Formula; Space group; Case; Method; Remark; Result
La5Pb3; P63/mcm, no. 193; -; r2SCAN; -; "lattice constant a 9.592 Å; lattice constant c 7.134 Å"
MnGaGe; P4/nmm; (100) surface, 3.9 Å film; PBEsol; -; computed band gap 0.00 eV
ordered InSe0.5S0.5; -; neutral V_S in a sheet, 36-atom cell; PBEsol; -; "height between the outermost atoms 5.478 Å; mean outward shift of the defect site's first shell of neighbours -0.249 Å; largest shift of a host atom 0.283 Å"
CuO; P42/mmc; -; revPBE+D3(BJ); -; "density of states within about 0.2 eV of the Fermi level 0.549 states/eV per atom; mean Fermi velocity 2.994 10⁵ m/s"
ordered Hf0.5Ti0.5O2; P21, no. 4; (100) slab, 4.9 Å film; PET-OMat-S (machine-learned potential); -; surface energy 1.08 J/m²
Cs2SnBrI5; I4mm, no. 107; neutral I_Sn, 36-atom cell, from the pure elements; AM05; doubtful: it includes the strain energy of another functional's geometry; formation energy 3.23 eV
GaAlPSb; R3m; neutral P vacancy, 28-atom cell; PBE; -; "mean outward shift of the defect site's first shell of neighbours -0.529 Å; largest shift of a host atom 2.060 Å"
Sn2Ge2SSe3; Pm, no. 6; isolated sheet, 1 layer; PBE; -; computed band gap 0.84 eV
CsCl-type PdCu; -; -; PBE; doubtful; density of states within about 0.2 eV of the Fermi level 0.675 states/eV per atom
FeNi3B4; Amm2; (010) surface, 5.7 Å film; r2SCAN; doubtful; work function 4.91 eV
P; Cmce, no. 64; neutral V_P, 48-atom cell; PBE+D3(BJ); -; density of states within about 0.4 eV of the Fermi level 0.107 states/eV per atom
CdZnTe2; R3m; Sb substituting for Zn, 1 in 7; LDA; doubtful: it includes the strain energy of another functional's geometry; substitution energy 2.32 eV
Cd6SeS5; Cm, no. 8; -; PET-OMAD-S+D3(BJ) (machine-learned potential); -; volume 24.5 Å³ per atom
Ti2HfCN2; I4/mmm; B substituting for C, 1 in 5; PBEsol; -; density of states within about 0.4 eV of the Fermi level 0.357 states/eV per atom
tetragonal CrB; I41/amd, no. 141; -; PBEsol; -; density of states within about 0.4 eV of the Fermi level 0.617 states/eV per atom
AuCuSn2; Pnnm, no. 58; (001) slab, 8.7 Å film; PET-MAD-S 1.6 (machine-learned potential); -; surface energy 0.86 J/m²